Within DFT-r2SCAN, Pb3Nb6Si4O26 in P31m is found to have a ρ_calc of 5.25 g cm⁻³, a formation energy with respect to competing phases of 12 meV per atom and a cohesive energy Ec of 6.30 eV per atom. trigonal Si35BC35N in P31m, No. 157 was studied in DFT-r2SCAN, where its ρ_calc equals 3.22 g cm⁻³, its formation energy with respect to competing phases equals 25 meV per atom and its cohesive energy Ec equals 6.43 eV per atom. tetragonal MgF in P4/nmm, No. 129 was studied in DFT-r2SCAN, where its ρ_calc equals 2.50 g cm⁻³, its formation energy with respect to competing phases equals 283 meV per atom, its cohesive energy Ec equals 3.89 eV per atom and its DOS at the Fermi level equals 0.13 per eV per atom. SrPtP in P-6m2 was studied in optB86b-vdW, where its ρ_calc equals 7.95 g cm⁻³, its formation energy with respect to competing phases equals 14 meV per atom and its DOS at the Fermi level equals 0.44 per eV per atom. tetragonal Be8Ni4Sc in I4/mmm, No. 139 was studied in DFT-r2SCAN, where its ρ_calc equals 4.65 g cm⁻³, its cohesive energy Ec equals 4.38 eV per atom and its DOS at the Fermi level equals 0.50 per eV per atom. Within DFT-PBEsol, monoclinic Ag4TeSeS6 in Pm, No. 6 is found to have a ρ_calc of 5.42 g cm⁻³. trigonal Pb3TlRb2F9 in P31m, No. 157 was studied in DFT-PBEsol, where its ρ_calc equals 6.69 g cm⁻³. Within DFT-r2SCAN, Re4Tc in R-3m is found to have a ρ_calc of 19.15 g cm⁻³, a formation energy with respect to competing phases of 5 meV per atom, a cohesive energy Ec of 7.28 eV per atom and a DOS at the Fermi level of 0.64 per eV per atom. NASICON-type TlTi2P3O12 was studied in r2SCAN+rVV10, where its ρ_calc equals 4.13 g cm⁻³, its formation energy with respect to competing phases equals -18 meV per atom and its cohesive energy Ec equals 5.86 eV per atom. Within DFT-r2SCAN, tetragonal Sn2InY in P4/mmm, No. 123 is found to have a ρ_calc of 7.19 g cm⁻³, a formation energy with respect to competing phases of 36 meV per atom, a cohesive energy Ec of 3.72 eV per atom and a DOS at the Fermi level of 0.42 per eV per atom. Within DFT (LDA), cubic SnLiSb in F-43m, No. 216 is found to have a ρ_calc of 6.05 g cm⁻³ and a DOS at the Fermi level of 0.09 per eV per atom. tetragonal BiAsO4 in P4/nbm, No. 125 was studied in DFT-r2SCAN, where its ρ_calc equals 7.64 g cm⁻³, its formation energy with respect to competing phases equals 40 meV per atom and its cohesive energy Ec equals 4.14 eV per atom. Measurements on BiAsO4 (rooseveltite, P21/c) find a density of 7.01 g/cm³. Within DFT-r2SCAN, SrScTl2 in Fm-3m is found to have a ρ_calc of 8.05 g cm⁻³, a cohesive energy Ec of 2.82 eV per atom and a DOS at the Fermi level of 0.617 per eV per atom. Within r2SCAN+rVV10, rhombohedral Be2CoLa in R3m, No. 160 is found to have a ρ_calc of 5.68 g cm⁻³, a cohesive energy Ec of 4.25 eV per atom and a DOS at the Fermi level of 0.655 per eV per atom. Within vdW-DF3-opt2, triclinic LiBrO3·H2O in P1, No. 1 is found to have a ρ_calc of 2.83 g cm⁻³. K5Ti3O6F5 in P21 was studied in r2SCAN+rVV10, where its ρ_calc equals 3.32 g cm⁻³, its formation energy with respect to competing phases equals 41 meV per atom and its cohesive energy Ec equals 5.29 eV per atom.